DFT results

When substitutional As on the S site (next to 3 Pb and 2 Sn) in Pb<sub>3</sub>SnS<sub>4</sub> (Amm2) (1-in-12 replacement) is calculated with r²SCAN+rVV10, the ΔE<sub>sub</sub> is 1.9 eV.

When Ta7V6 (R-3m) is calculated with PET-MAD-S 1.6 (machine-learned potential), the V/N is 16 Å3/atom.

When the (010) surface of Sn5BiSe6 (C2/m) (12.4 Å film) is calculated with PBEsol, the surface energy γ is 0.3 J m-2.

We ran r²SCAN on a slab model of the (100) surface of SrCuO<sub>2</sub> (t ≈ 9 Å, outermost Cu atoms replaced with Zn) and found that its density of states within about 0.2 eV of the Fermi energy is 0.246 states/eV per atom and its highest spin magnetic moment among all atomic sites is 0.132 Bohr magnetons.